{"formula": "amorphous InGaZnO4", "case": "O atom (bonded to 2 Ga and 2 Zn; 3.75 Å from the defect) at an O vacancy holding one H (charge -1; as H on metal; the missing O was bonded to 1 In, 1 Ga and 1 Zn; nearest metals In at 1.9 Å, Ga at 2.1 Å, Zn at 2.1 Å, Ga at 2.8 Å and Ga at 3.2 Å)", "xc": "HSE06 on r2SCAN geometries", "remark": "such values missed their lab check; a learned potential made the glass; it may ionize in a larger cell; metals trap two of the electrons, and in HSE06 such forms are almost never as stable as charge +1", "C_Q (e²qQ/h) of ¹⁷O [MHz]": -2.93}